First-principles data

EuGeBr4 (space group C2)
functional: r²SCAN+rVV10
electron effective mass along [010]: 0.33 mₑ
electron effective mass at 20° from the a axis: 1.1 mₑ
electron effective mass at 20° from the normal to the ab plane: 2.9 mₑ

LiInAs2O7 (space group C2)
functional: r²SCAN
effective electron mass at 19° to the [10−1] direction: 0.35 mₑ
effective mass of electrons in the [101] direction: 0.40 mₑ
electron effective mass along [010]: 0.40 mₑ

NaMn2AsO6 (space group R3)
functional: r²SCAN+U
electron mass m* in the basal (ab) plane: 3.4 mₑ
electron effective mass me* along the c direction: 5.7 mₑ

Pb2Br3F (space group C2/m)
functional: r²SCAN+rVV10
electron effective mass at 4° from the a axis: 0.38 mₑ
electron effective mass along [010]: 0.79 mₑ
electron effective mass at 4° from the normal to the ab plane: 2.0 mₑ

Ba4Cr2NbS9 (space group P321)
functional: r²SCAN
electron mass m* in the basal (ab) plane: 44 mₑ
electron effective mass me* along the c direction: 0.96 mₑ

TlAg2AsCl6 (space group R3)
functional: r²SCAN+rVV10
electron mass m* in the basal (ab) plane: 1.6 mₑ
electron effective mass me* along the c direction: 1.1 mₑ

Rb2TaOCl5 (space group I4mm)
functional: r²SCAN+rVV10
electron mass m* in the basal (ab) plane: 1.1 mₑ

PtSO4 (space group C2/c)
functional: r²SCAN
electron effective mass along [010]: 2.3 mₑ
electron effective mass at 19° from the a axis: 3.2 mₑ
electron effective mass at 19° from the normal to the ab plane: 7.0 mₑ